Simulation summary

[DFT-PBE] cubic K₂WCl₆ (potassium hexachlorotungstate(IV)) (No. 225): Poisson's ratio (Hill average) = 0.298, longitudinal speed of sound in a polycrystal = 2.558 km/s, transverse speed of sound in a polycrystal = 1.371 km/s, elastic Debye temperature = 150.7 K